Q: What does B3LYP-D4/C-PCM with no outer waters give for [GeCl4(OH)2]²⁻(aq) (S = 0 state in an octahedral environment)?
A: The smallest bond length between Ge and Cl is 2.344 Å, the maximum Ge–Cl bond length is 2.459 Å and the Ge–OH bond length is 1.854 Å.

Task: estimate the rev-vdW-DF2 result for AlH(CH3)Br adsorbed on an aluminum-terminated γ-TiAl(110) slab (remark: some starts fell apart, so it may be short-lived).
Answer: ΔZPE of adsorption 0.03 eV, q_ads (Bader) -1.01 e, Δφ on adsorption at 1.37 nm² per adsorbate 0.29 eV and upper end of the adsorbate's harmonic vibrational spectrum 3005 cm^-1

Task: estimate the DFT-r2SCAN result for glide by [010] on the (101) slip plane of titanium monosilicide in Pnma, orthorhombic (sheared between atomic layers spaced 1.02 Å, unit-cell edges in the order b < c < a) (remark: not checked against measurements; this method probably overstates the magnetism).
Answer: γ_usf, relaxed parallel as well as perpendicular to the slip plane 2027 mJ/m² and fractional slip displacement at the energy maximum, with lateral as well as normal relaxation 0.43

Task: estimate the PBE0-D3(BJ) on r²SCAN+rVV10 geometries result for the reaction Si-Si + HF → Si-F + H-Si of one molecule with one Si-Si bond in amorphous SiOₓ with x = 1.5 (modelled as Si44O66) (at one 2.34 Å bond picked as typical, with the attacked Si bonded to 2 O and 2 Si, and the leaving Si to 4 Si at angles of 96°, 97° and 104° to the bond) (remark: not checked against measurements; the glass is a bond-switching model).
Answer: reactant complex energy with respect to the isolated molecule and the empty glass 0.01 eV

Task: estimate the rev-vdW-DF2//r²SCAN+rVV10 result for the reaction HCl(g) → HCl(surface, split or whole) on 0.7 nm⁻² HCl adsorbed on β-Si3N4(0001) with 6.0 nm⁻² NH2 and 6.0 nm⁻² NH (surface unit cell of 1.50 nm²) (remark: not checked against measurements).
Answer: mean ΔE_rxn from zero up to this coverage -0.96 eV

Task: estimate the rev-vdW-DF2 result for MoBr4* + Si* → MoBr3* + SiBr* on Si-terminated Mo3Si(110) (remark: this method puts whole depositions too far uphill).
Answer: energy of reaction with all species adsorbed separately -0.31 eV

Task: estimate the transition-state theory on rev-vdW-DF2//r²SCAN+rVV10 (no better than guessing on published processes) result for the initial uptake of tricarbonyl(trimethylenemethane)ruthenium after the inhibitor benzotriazole (100 Pa; a full layer wherever it stays) on bare TiN(100) vs. a-SiO2, σ(OH) = 4.1 nm⁻² (precursor partial pressure 10 Pa) (remark: this method missed its lab check on sticking probabilities; first steps on ideal surfaces, not a film's selectivity; one patch of a glass that a learned potential made; the reference surface relaxed to a lower form; the slab has a lower form; this approach missed its lab check on selectivity; uptake on SiO2 is rough; uptake on TiN(100) is rough).
Answer: log10 of the uptake rate ratio, TiN(100) versus SiO2, 150 °C -65.2, log10 of the uptake rate ratio, TiN(100) versus SiO2, 250 °C -52.8 and log10 of the uptake rate ratio, TiN(100) versus SiO2, 350 °C -44.5

Q: What does DD-r²SCAN + one-dimensional multiphonon theory with HSE06 coupling give for P on the Hf site (PHf) in monoclinic hafnium oxide in P21/c, monoclinic (net magnetization 1 μB (q = 0), 0 μB (q = -1)) (remark: one charge is never the lowest (negative U); the host also self-traps holes; other routes probably dominate; such values missed their lab check badly, and real capture can be far faster)?
A: The hole trapping cross-section at 300 K, direct multiphonon mechanism, trap charge -1 before capture is 2.6e-21 cm².

Task: estimate the r²SCAN + T-matrix and Boltzmann transport result for Sr on the C site (SrC) in 3C-silicon carbide (charge state +4, free-carrier scattering neglected, defect concentration 1 × 10²⁰ cm⁻³, T = 300 K, RTA) (remark: this method missed its lab check on dopants that give free carriers; the defect's scattering is probably a little low; rough, as an atom is too loosely held to be harmonic).
Answer: frequency below which phonons contribute 50% of κ_L 4.2 THz and phonon MFP Λ at κ_cum/κ_L = 50% 370 nm

Task: estimate the transition-state theory on HSE06-D3(BJ)//r²SCAN+rVV10 result for the reaction F* + HfCl4 → Cl* + HfFCl3 on amorphous Al2O3 bearing 7.2 fluorine atoms per square nanometer (in-plane cell area 1.11 nm², pressure of the gas 10 Pa) (remark: not checked against measurements; one patch of a glass that a learned potential made; other bonds change too; the slab has a lower form; with estimated vibrations).
Answer: E_a for desorption of the gaseous product (Arrhenius, 250 °C) 1.52 eV and lg(k_des/s⁻¹) for gaseous product desorption, T = 250 °C 3.7

Q: What does DFT-PBEsol give for BaTiO3 perovskite ((001) epi film fully strained to SrVO3, SG P4mm, pc axes a ≤ b) (remark: the same calculation in PBEsol on the r2SCAN+rVV10 structure missed its lab check)?
A: The optical dielectric constant along the a axis is 6.00, the high-frequency dielectric constant along b is 6.00 and the cc component of the high-frequency dielectric tensor ε_∞ is 5.01.

Q: What does PBEsol ΔSCF on HSE06 geometries give for a Hf atom (bonded to 6 O at 2.00 to 2.44 Å and 1 Hf at 3.60 Å; 1.9 Å from the defect's centre; 3.7 Å into the amorphous HfO2 from the interface) at an O vacancy (charge 0; 4.1 Å into the amorphous HfO2 from the interface) in a stack of non-crystalline HfO2 layer over a non-crystalline Al2O3 underlayer (remark: atoms' shifts narrowly missed their lab check; one small model of the interface; the frozen core made Hf's shifts 21% too large in test molecules)?
A: The ΔE_B(Hf 4f) relative to the same atom in the defect-free system is -0.61 eV, the Hf 4f core-level shift in the initial-state approximation, with respect to the same atom in the absence of the defect is -0.09 eV and the Hf 4f chemical shift due to final-state effects, relative to the same atom in the defect-free system is -0.52 eV.

Task: estimate the ωB97X-D3(BJ) result for the gas-phase abstraction Ru(C2H5)Cp(CO)2 + CH3 → Ru(C2H4)Cp(CO)2 + CH4.
Answer: bond length r(C–H) (reactant 1, reacting bond) 1.10 Å, Mayer bond order in reactant 1 of the C–H bond involved in the reaction 0.97, Hirshfeld charge of Ru in the first reactant 0.33 e and C Hirshfeld charge (reaction site, first reactant) -0.14 e

Task: estimate the HSE06 on r²SCAN geometries result for an O atom (bonded to 2 In, 1 Ga and 1 Zn at 1.92 to 2.28 Å) in amorphous mixed oxide of indium, gallium and zinc in the atomic proportions 5:1:3 (quenched sample no. 1, free of defects) (remark: such values missed their lab check; a learned potential made the glass).
Answer: ¹⁷O C_Q -1.91 MHz

Task: estimate the r²SCAN+rVV10 result for a substrate-free cubic CeO2 film (Fm-3m fluorite phase, (110) orientation, 8 cation layers) (6 H2O adsorbed on each surface per 42 Å² cell) (remark: not checked against measurements).
Answer: mean cation Bader charge Q_B in cation layer 1 from the surface, averaged over the upper and lower faces 2.43 e, mean cation Bader charge Q_B in cation layer 2 from the surface, averaged over the upper and lower faces 2.39 e, mean cation Bader charge Q_B in cation layer 3 from the surface, averaged over the upper and lower faces 2.39 e and mean cation Bader charge Q_B in cation layer 4 from the surface, averaged over the upper and lower faces 2.38 e

Q: What does r²SCAN + T-matrix and Boltzmann transport give for an As interstitial defect (As_i) in wurtzite aluminum nitride in P63mc, hexagonal (q = -1, defect density 1×10²⁰ cm⁻³, without phonon-carrier scattering, orientational average) (remark: this method missed its lab check on dopants that give free carriers; the defect's scattering is probably a little low; rough, as an atom is too loosely held to be harmonic)?
A: The relative decrease in lattice thermal conductivity κ_L at 300 K is 80 % and the extra thermal resistivity at T = 300 K is 12 m K/kW.